In₂Al₄As₃PSb₂ (C2)
functional: optB88-vdW
remark: doubtful: it includes the strain energy of another functional's geometry
mixing enthalpy with respect to Imm2 InAl₂P₂Sb and Imm2 InAl₂As₂Sb: -0.424 meV/atom